Calculated properties

compound, space group, method, remark, highest-frequency Γ mode without LO–TO splitting [cm⁻¹]
Al2B2P3As, "P3m1, trigonal", LDA, without LO-TO splitting, 726